DFT results

At the transition-state theory on optB88-vdW//r²SCAN+rVV10 level, the reaction HfCp(NMe2)3 → Hf(C5H5)(NMe2)2* + NMe2* (HfCp(NMe2)3 = (cyclopentadienyl)tris(dimethylamido)hafnium) at a full inhibitor layer of thiophene (bound by thiophene → C4H3S* + ½ H2; 4.7 per nm²) on clean copper (111) surface (1.48 nm² cell, gas at 10 Pa) (remark: not checked against measurements; from a constrained structure, not a true saddle; the inhibitors move aside, over an unknown barrier; with estimated vibrations) shows a log10 of the rate constant of the reaction from the adsorbed state in s⁻¹ (250 °C) of -24.5.
At the transition-state theory on rev-vdW-DF2//r²SCAN+rVV10 level, the reaction O-[C10H23Si]* + HfCl4 → O-HfCl3* + [C10H23Si]Cl at a full inhibitor layer of (dimethylamino)dimethyl(octyl)silane (bound by SiMe2(nOct)(NMe2) + H* → SiC10H23* + C2H7N; 2.8 per nm²) on amorphous SiO2 with 4.1 OH per nm² (1.45 nm² cell, gas at 10 Pa) (remark: not checked against measurements; an unconfirmed saddle; one patch of a glass that a learned potential made; the slab has a lower form; with estimated vibrations) shows a log10 of the rate constant of the reaction from the adsorbed state in s⁻¹ (250 °C) of -10.9.
According to transition-state theory on HSE06-D3(BJ)//r²SCAN+rVV10, the reaction MoO2Cl2 → MoO2Cl* + Cl* at a full inhibitor layer of butanethiol (bound by BuSH + F* → C4H9S* + HF; 4.2 per nm²) on F-terminated amorphous HfO2 (6.7 F nm⁻²) (1.19 nm² cell, gas at 10 Pa) (remark: not checked against measurements; from a constrained structure, not a true saddle; one patch of a glass that a learned potential made; the slab has a lower form; with estimated vibrations) has a log10 of the rate constant of the reaction from the adsorbed state in s⁻¹ (400 °C) of 2.9.
According to transition-state theory on optB88-vdW//r²SCAN+rVV10, the reaction Hf(NMe2)4 → Hf(NMe2)3* + NMe2* (Hf(NMe2)4 = tetrakis(dimethylamido)hafnium) at a full inhibitor layer of 1-octanethiol (bound by OctSH → C8H17S* + ½ H2; 5.7 per nm²), less one molecule per cell, on clean ruthenium (0001) surface (1.57 nm² cell, gas at 10 Pa) (remark: not checked against measurements; from a constrained structure, not a true saddle; the inhibitors move aside, over an unknown barrier; the reference layer relaxed to a lower form; with estimated vibrations) has a log10 of the rate constant of the reaction from the adsorbed state in s⁻¹ (250 °C) of -45.0.
At the transition-state theory on optB88-vdW//r²SCAN+rVV10 level, the reaction Ru(PhEt)* + H2 → RuH(PhEt·H)* on amorphous Si3N4 with 4.3 NH2 and 4.3 NH per nm², carrying the product of Ru(PhEt)(Et-chd) → Ru(PhEt)* + Et-chd (1.16 nm² cell, gas at 10 Pa) (remark: not checked against measurements; a lower path may exist; a spin crossing wasn't calculated; includes a rearrangement of the surface; its edge-sharing tetrahedra may be unusually reactive; its electronic state is in doubt; one patch of a glass that a learned potential made; the precursor's own reaction is doubtful; the reference surface relaxed to a lower form; the slab has a lower form; the surface rearranged as it relaxed) shows a log10 of the rate constant of the reaction from the adsorbed state in s⁻¹ (250 °C) of 8.6.
According to transition-state theory on optB88-vdW//r²SCAN+rVV10, the reaction SiH2(NEt2)2 → SiH(NEt2)2* + H* (SiH2(NEt2)2 = bis(diethylamino)silane) at a full inhibitor layer of butanethiol (bound by BuSH → C4H9S* + ½ H2; 6.1 per nm²) on clean tungsten (110) surface (1.48 nm² cell, gas at 10 Pa) (remark: not checked against measurements; from a constrained structure, not a true saddle; the inhibitors move aside, over an unknown barrier; with estimated vibrations) has a log10 of the rate constant of the reaction from the adsorbed state in s⁻¹ (250 °C) of -77.9.
According to transition-state theory on rev-vdW-DF2//r²SCAN+rVV10, the reaction CCTBA → Co2(CO)5(C6H10)* + CO* (CCTBA = dicobalt hexacarbonyl tert-butylacetylene) at a full inhibitor layer of butanethiol (bound by BuSH → C4H9S* + ½ H2; 5.6 per nm²), less one molecule per cell, on TiN (100), bare (1.78 nm² cell, gas at 10 Pa) (remark: not checked against measurements; from a constrained structure, not a true saddle; its electronic state is in doubt; the reference layer relaxed to a lower form; with estimated vibrations) has a log10 of the rate constant of the reaction from the adsorbed state in s⁻¹ (250 °C) of -37.3.
According to transition-state theory on rev-vdW-DF2//r²SCAN+rVV10, the reaction Si3H8 → SiH(SiH3)2* + H* (opening one of the surface's Si-Si bonds) on Si(110):H with one Si–H bond per top-layer atom (1.25 nm² cell, gas at 10 Pa) (remark: this method missed its lab check on sticking probabilities; with estimated vibrations) has a log10 of the rate constant of the reaction from the adsorbed state in s⁻¹ (250 °C) of -10.6.